With MACE-MPA-0 (machine-learned potential), we obtain for tetragonal MnFeCo3Ni3 [P4mm, tetragonal] a lowest ω_opt(Γ) (< 0 if imaginary) of 136.8 cm-1.